At the DD-r2SCAN level, vanadium (V, which isn't a vacancy) on Si's site in Si2N2O in Cmc21 (net spin 2 μB at charge -1 and 3 μB at charge -2) shows a (-/2-) charge transition level above the VBM of 6.97 eV and a (-/2-) charge transition level below the CBM of 1.08 eV.

At the DD-r2SCAN level, the H<sub>i</sub>–V<sub>Si</sub> complex in beta-silicon nitride in P6<sub>3</sub>/m (spin magnetic moments of 0 and 1 μB in charge states -1 and -2, respectively, metastable in charge state -1) (remark: a lower electronic state was found; one charge is never the lowest (negative U); such barriers missed their lab check, and real ones can be far lower) shows a height of the crossing point above the initial-state minimum in the configuration coordinate diagram, hole capture at q = -2 of 0.10 eV and a non-radiative hole-capture barrier by Marcus theory, starting from charge state -2 of 0.05 eV.

At the r2SCAN meta-GGA level, interstitial Ti in amorphous HfAl<sub>2</sub>O<sub>5</sub> (total cell charge +3, mean over cells of the lowest-energy site) (remark: a learned potential made the glass) shows a QTAIM charge of Ti of 1.99 e and a net magnetic moment (spin) of 1 μ_B.

According to r2SCAN+rVV10, the band of the bend of SiH bonded to three Si (mixed with the wag of PH2 bonded to Si; 7 modes per cell) at the reacting site after the step PH3(g) → PH2* + H* (at two bonded surface atoms (bare Si and bare Si)) on otherwise H-covered Si(110) (1.3 nm² cell) (remark: not checked against measurements; the product may have lower forms) has an I<sub>IR</sub> per cell (E ⊥ surface) of 5.1 km/mol.